Computed values

TaRhGe (tantalum rhodium germanide) (space group Pnma, No. 62)
functional: DFT (r2SCAN)
mean Bader basin volume (Ta): 14.4 Å³
mean Bader basin volume (Rh): 16.6 Å³
mean Bader basin volume (Ge): 14.6 Å³